DFT results

With r²SCAN+U with independent particles and r²SCAN+U's gap, we obtain for Cu5O2(AsO4)2 (space group P-1) (gap: own, wavelength: 589, thickness: 30) a polarization anisotropy of the absorption onset of 0.12 eV, an abs. coeff. (589 nm) of 1.01 per μm, a theoretical maximum solar cell efficiency for a film 30 nm thick of 7.8 % and a high-frequency dielectric constant ε∞ in the independent-particle approximation of 4.44.
Calculations on Ba3Sn2 (space group P4/mbm) with r²SCAN+rVV10 yield a density of 5.10 g cm⁻³, a formation energy with respect to competing phases of 104 meV/atom, a cohesive energy (E_coh) of 3.45 eV atom⁻¹ and an electronic DOS g(EF) of 0.96 per eV per atom.
Calculations on Hf3AlC (space group #63) with r2SCAN meta-GGA yield a density of 11.03 g cm⁻³, a formation energy with respect to competing phases of -10 meV/atom, a cohesive energy (E_coh) of 6.74 eV atom⁻¹ and an electronic DOS g(EF) of 0.48 per eV per atom.
Calculations on Rh7B3 (space group #186) with r2SCAN meta-GGA yield a phonon-limited resistivity at 300 K along the most conductive direction (r2SCAN, with any spin-orbit correction) of 104.41 μΩ cm.
With Boltzmann equation in r²SCAN, with Al's mass set to 181, we obtain for AlTaO4 (space group #12) (temperature: 300, mass of: Al, mass: 181.0) an average lattice thermal conductivity at 300 K (BTE, r2SCAN) with the atomic mass of one element changed of 13.36 W/m-K, a largest eigenvalue of κ_lat (r2SCAN, phonon BTE, T = 300 K, one element's mass altered) of 16.01 W/m-K, a lattice thermal conductivity along the least conductive direction at 300 K (BTE, r2SCAN, one element's atomic mass modified) of 11.37 W/m-K, a r2SCAN-BTE phonon thermal conductivity anisotropy factor (highest/lowest direction) at 300 K after changing the atomic mass of one element of 1.41, a κ_lat (avg., isotopically pure, 300 K, r2SCAN-BTE, mass of one element modified) of 13.37 W/m-K and an average frequency-normalised phonon broadening at 300 K from Boltzmann transport in r2SCAN with a modified mass for one element of 1.39 %.
Calculations on Fe4Co5 (space group I4/mmm) with r²SCAN, for the best-conducting or the mean polarisation (remark: above a zero of ε1 at 2.27 eV that is too damped to count) yield a ħω_p of the lowest plasmon (most conductive polarisation or polarisation average) of 6.93 eV.
With HSE06, on the structure from r²SCAN, we obtain for double perovskite LiLa2RuO6 an optical permittivity ε_opt of 5.05.
With r²SCAN+U+rVV10, we obtain for Cu(IO3)2 (space group #4) an E_f of -0.49 eV atom⁻¹. In experiments on Cu(IO3)2 (phase not stated), the formation enthalpy is -389.5 kJ/mol (298 K).
Calculations on ordered Mg0.8Hg0.2S (space group #160) with Boltzmann equation in the hybrid HSE06 yield a HSE06 BTE fraction of phonon thermal conductivity arising from intermode tunneling at 300 K of 2.16 %, a lattice thermal conductivity anisotropy ratio κ_max/κ_min at 300 K (BTE, HSE06) of 6.88, a min. principal κL (300 K, BTE, HSE06) of 1.58 W/m-K, a HSE06-BTE average phonon linewidth normalized by frequency at 300 K of 1.71 % and an orientation-averaged phonon thermal conductivity at 300 K calculated with the HSE06 hybrid functional of 7.77 W/m-K.
With first-order quasi-harmonic phonons in HSE06 (with r²SCAN's k-mesh correction), we obtain for NaSrCu (space group #63) a degree of cancellation of the positive part of the thermal expansion by negative-γ phonon modes at 300 K with the HSE06 hybrid functional of 0.00 %.
With r2SCAN meta-GGA, we obtain for GdFeB4 (space group Pbam) a V/N of 9.8 Å³ per atom.
With HSE06 hybrid DFT, we obtain for ordered CuTe0.5Se1.5 (space group #9) a total magnetic moment per atom of 0.00 μB per atom.
With r²SCAN+U+rVV10, we obtain for CrTaO5 (space group #85) an E_f of -2.37 eV atom⁻¹.
Calculations on the (130) surface of Ni3V2O8 (space group Cmce) with r2SCAN meta-GGA yield a surface energy γ of 1.14 J m-2.
Calculations on Ta2Pd3Se8 (space group #55) (temperature: 300, carriers: holes, doping: 19) with r2SCAN meta-GGA yield a longitudinal elastic constant cl (input to AMSET) of 48 GPa.
With HSE06 hybrid DFT, we obtain for K2TbCl5 (space group #62) (remark: 4f levels left out) a calculated energy gap of 6.37 eV.
With DD-r²SCANH with spin-orbit coupling, we obtain for KTlO2 (space group #166) a calculated energy gap of 2.81 eV.
With r2SCAN meta-GGA, we obtain for Y2Ga3 (space group Cmcm) a spin polarization of the current (negative for minority spin) of 8 %, a minimum plasma energy ħω_p over all directions of 1.99 eV, a highest Drude plasma frequency along any direction of 3.93 eV, a product of bulk resistivity and electron mean free path of 23.9 10⁻¹⁶ Ω m², a minimum ρλ over the transport axes of 15.0 10⁻¹⁶ Ω m² and a product of bulk resistivity and mean free path along the least favourable axis of 58.9 10⁻¹⁶ Ω m².
With r2SCAN meta-GGA, we obtain for the (103) surface of In (space group I4/mmm) an E_vac − EF of 3.97 eV. When In (tetragonal, In type, I4/mmm) is measured, the work function is 4.08 eV.
With r²SCAN+rVV10, we obtain for orthorhombic LaScO3 (space group Pnma) a total magnetic moment per atom of 0.00 μB per atom.
Calculations on the (10-10) Ti2CAs surface (space group #194) with r2SCAN meta-GGA yield a surface energy γ of 1.41 J m-2.
With Boltzmann equation in r²SCAN+rVV10, we obtain for Ca2In2SeS4 (space group #164) a r2SCAN BTE coherent share of κ_lat at 300 K of 1.98 %, a r2SCAN+rVV10 anisotropy ratio (max/min) of the lattice thermal conductivity at 300 K of 4.89, a smallest eigenvalue of the κL tensor at 300 K (r2SCAN-BTE) of 2.03 W/m-K, a r2SCAN+vdW average phonon linewidth-to-frequency ratio at 300 K of 1.4 % and a BTE-calculated mean phonon thermal conductivity κph at 300 K using the r²SCAN functional of 7.31 W/m-K.
With r2SCAN meta-GGA, we obtain for Ca2Pt8Si (space group #38) a density of 13.88 g cm⁻³, a formation energy with respect to competing phases of 31 meV/atom, a cohesive energy (E_coh) of 5.70 eV atom⁻¹ and an electronic DOS g(EF) of 0.43 per eV per atom.
With r2SCAN meta-GGA, we obtain for the (010) SrCaLaBiO6 surface (space group #7) a surface energy γ of 1.07 J m-2.
Calculations on Li3Ba3Ag2 (space group #63) with r²SCAN+rVV10 yield a V/N of 32.8 Å³ per atom.
Calculations on ordered Sc0.25Al0.75N (space group #8) with r2SCAN meta-GGA yield an energy separation to the next conduction band at the CBM of 0.77 eV, a closest approach in energy of the top valence band to the next lower band around the VBM of 0.08 eV, a smallest principal effective mass of holes of 1.88 m0, a hole effective mass in the heaviest direction of 23.42 m0, an absolute VBM offset between spin channels of 0.00 eV and an energy separation to the next band at the valence band maximum of 0.29 eV.
With r2SCAN meta-GGA, we obtain for Hf2Nb2C3 (space group #166) a V/N of 13.2 Å³ per atom.
Calculations on ZrBi (space group Cmcm) with r²SCAN, from the optical spectrum yield a free-carrier plasma energy of 2.24 eV.
Calculations on the (10-1) ScGeTe4 surface (space group #2) with r²SCAN+D4 yield a surface energy γ of 0.23 J m-2.
With Boltzmann equation in r²SCAN, we obtain for CaGeF6 (space group R-3) a r2SCAN BTE coherent share of κ_lat at 300 K of 23.90 %, a κL,max/κL,min (r2SCAN, 300 K) of 1.16, a lowest directional κL at 300 K (r2SCAN) of 1.44 W/m-K, a mean relative phonon linewidth at 300 K (r2SCAN) of 5.8 % and a BTE-calculated mean phonon thermal conductivity κph at 300 K using the r²SCAN functional of 1.52 W/m-K.
Calculations on ScZr3N4 (space group #221) with r2SCAN meta-GGA yield a logarithmic average phonon frequency ω_log in r2SCAN of 34.7 meV, a r2SCAN London penetration depth λL in the clean limit of 32 nm, a ξ0 (clean limit, r2SCAN) of 150 nm, a spread of SC gap Δ(k) over the FS, r2SCAN of 58 % and a product λ⟨ω²⟩ of EPC constant and mean square phonon frequency of 1085 meV².
Calculations on CaB2C6 (space group #42) with r2SCAN meta-GGA yield an incompressibility of 139 GPa.